First-principles data

GGA-PBEsol predicts that Cs3BiSbI9 (P3m1) has a hole effective mass (harmonic mean over directions) of 1.112 mₑ. GGA-PBE gives monoclinic BaZrAl4Ge4 (P2/m, #10) ((001) plane strained biaxially by -1.5%) a distance from barium to the furthest atom in its first coordination sphere of 3.695 Å and a perpendicular strain ε⊥ along the (001) normal of 1.915 %.